{"formula": "MoCo5", "sg": "P-62m", "case": "Pt substituting for Co (next to 9 Co and 3 Mo), 1 in 30", "xc": "DFT (r2SCAN)", "remark": "doubtful", "lattice constant a [Å]": 4.400, "lattice constant c [Å]": 4.115, "mean distance from the doped site to its 12 nearest neighbours [Å]": 2.576, "change in volume per atom [%]": 1.583}
{"formula": "magnesium acetylide", "sg": "No. 136", "case": "Mg-site Se, substituted fraction x = 1/16", "xc": "DD-PBE0", "calculated widest gap near the Fermi level [eV]": 3.243, "calculated gap between filled and empty levels [eV]": 3.243}
{"formula": "NaMoO3F", "sg": "No. 11", "case": "(010) surface, film thickness 3.7 Å", "xc": "DFT (LDA)", "remark": "doubtful: it includes the strain energy of another functional's geometry", "surface energy [J/m²]": 0.42}
{"formula": "CaPdNi3B", "sg": "No. 191", "case": "B-site Ga, substituted fraction x = 1/6", "xc": "PET-OMat-S (machine-learned potential)", "substitution energy [eV]": 1.42}
{"formula": "Cd2SnS2Se", "sg": "No. 156", "case": "(11-20) surface, film thickness 9.9 Å", "xc": "HISS", "calculated band gap [eV]": 1.16}
{"formula": "Pd14InSb", "sg": "No. 123", "case": "neutral In on the Pd site (site 2 of 5), supercell of 32 atoms", "xc": "DFT (r2SCAN)", "mean outward shift of the defect site's first shell of neighbours [Å]": 0.007, "largest shift of a host atom [Å]": 0.034}
{"formula": "Pu2Rh2In", "sg": "No. 127", "xc": "optB86b-vdW+SOC", "density of states within about 0.2 eV of the Fermi level [states/eV per atom]": 2.422, "largest spin moment on one atom [μB]": 4.370, "largest orbital moment on one atom, in size [μB]": 2.511}
{"formula": "Au", "sg": "Fm-3m", "case": "As substituting for Au, 1 in 27", "xc": "DFT-PBEsol", "substitution energy [eV]": 0.51}
{"formula": "Ta4AlS8", "sg": "F-43m", "xc": "r²SCAN-L", "remark": "doubtful: it includes the strain energy of another functional's geometry", "formation energy [eV per atom]": -1.19}
{"formula": "Hf5Si4", "sg": "No. 193", "case": "Si-site As (8-fold site), 12.5% As doping", "xc": "DFT-PBEsol", "density of states within about 0.4 eV of the Fermi level [states/eV per atom]": 0.389}
{"formula": "Pd6AuSn12", "sg": "R-3", "case": "neutral Sn vacancy (4-fold site), 38-atom cell, from the pure elements", "xc": "DFT-PBEsol", "remark": "doubtful", "formation energy [eV]": 1.41}
{"formula": "Ca2Ni3O8", "sg": "No. 12", "xc": "BEEF-vdW", "remark": "doubtful: it includes the strain energy of another functional's geometry", "formation energy [eV per atom]": -1.46}
{"formula": "NbCr", "sg": "No. 221", "case": "neutral Cr on the Nb site, supercell of 32 atoms", "xc": "hybrid DFT (HSE06)", "density of states within about 0.4 eV of the Fermi level [states/eV per atom]": 0.793}
{"formula": "MgPd5Ag4", "sg": "No. 123", "case": "(110) surface, film thickness 6.7 Å", "xc": "hybrid DFT (HSE06)", "remark": "doubtful: the cells may differ in a second way, such as a distortion that only some of them made, so their differences needn't come from the stated change", "density of states within about 0.2 eV of the Fermi level [states/eV per atom]": 0.174}
{"formula": "TiNbMoGa", "sg": "No. 99", "case": "neutral Ti on the Nb site, supercell of 32 atoms", "xc": "hybrid DFT (HSE06)", "density of states within about 0.4 eV of the Fermi level [states/eV per atom]": 0.362}
{"formula": "NbSnS3Se", "sg": "No. 6", "xc": "r²SCAN+rVV10", "density of states within about 0.4 eV of the Fermi level [states/eV per atom]": 0.329}